First-principles data

## HfZr3W2Re6 (P3m1)
DFT (r2SCAN) results
mass density: 15.21 g/cm^3
formation energy with respect to competing phases: 8 meV per atom
atomisation energy per atom: 7.40 eV per atom
D(E_F): 0.85 per eV per atom

## RhF2 (P21/c)
DFT (r2SCAN) results
net magnetization: 0.00 μ_B/atom

## LaBiRuO5 (P4/nmm)
r2SCAN+rVV10 results
cell volume per atom: 17.3 A^3/atom

## MgGa2TiO6 (R-3)
DFT (r2SCAN) results
enthalpy of formation: -2.64 eV per atom

## Y2MgPdO5 (P21/m)
DFT (r2SCAN) results
mass density: 5.79 g/cm^3
formation energy with respect to competing phases: 111 meV per atom
atomisation energy per atom: 5.97 eV per atom

## CaLa2IrO6 (P2/c)
DFT (r2SCAN) results
largest local moment: 0.45 μB
saturation magnetisation μ_0M_s: 0.00 T
energy change from FM to the most stable non-FM ordering: -4 meV per magnetic atom

## TiTa2O7 (P21/c)
r2SCAN+rVV10 results
cell volume per atom: 11.3 A^3/atom

## Mg5CoFe12O24 (Imm2)
r2SCAN+U results
mass density: 4.50 g/cm^3
formation energy with respect to competing phases: 38 meV per atom